crystal	symmetry	case	method	remark	result	lab value
PdCoSi4	R-3m	at 10 GPa	DFT-r2SCAN	-	calculated E_gap 0.00 eV	-
NaAg4Br5	C2/m	-	DFT-PBE	-	formation energy from the elements -0.64 eV atom⁻¹	-
wurtzite aluminium arsenide	-	-	DFT-r2SCAN	-	formation energy from the elements -0.63 eV atom⁻¹	AlAs (F-43m): formation enthalpy = -116.32 kJ/mol (298.15 K)
LaLuAl2O6	I-42m	+0.75% biaxial strain in the (001) plane	DFT-PBE	-	calculated smallest valence-to-conduction band gap at the same k-point 3.977 eV	-
Cu2ZnPbS4	I-4	-	r2SCAN+D3(BJ)	-	calculated E_gap 0.00 eV	-
In4GaAlAs6	Cm	-	DFT-PBEsol	-	average volume per atom 26.3 Å³ per atom	-
NaMgHBr2	Pmmm	-	PBEsol0	-	calculated E_gap 5.41 eV	-
Y2ScAsN4	Pmm2	at 2 GPa	HSEsol	doubtful: the step to a band edge, which was taken from another method's bands, may not hold here	calculated smallest valence-to-conduction band gap at the same k-point 0.905 eV	-